Computed values

[rev-vdW-DF2] surface reaction O2(ad) → 2 O(ad) on Rh(211) with coadsorbed acetylacetonate (acac) at 1.7 nm⁻², 1.78 nm² cell, acac: acetylacetonate (remark: this method missed its lab check on clean surfaces' barriers; the clean surface's value is doubtful; the clean surface's cell may differ in width): ETS(covered) − ETS(clean), both relative to the gas phase = -0.10 eV
[rev-vdW-DF2] surface reaction MoO2Br2_ads → MoO2Br_ads + Br_ads on Mo(110) with 10.7 × 10¹⁴ cm⁻² of preadsorbed CO, 1.12 nm² cell (remark: this method missed its lab check on clean surfaces' barriers; the saddle has no imaginary mode on a rigid slab): ETS(covered) − ETS(clean), both relative to the gas phase = 4.30 eV